Computed values

With optB88-vdW, we obtain for Nb2WB6 [R-3m] a V/N of 9 A^3/atom.

Calculations on Heusler Co2MnSb with r²SCAN yield a ΔE_f of -0.2 eV/atom.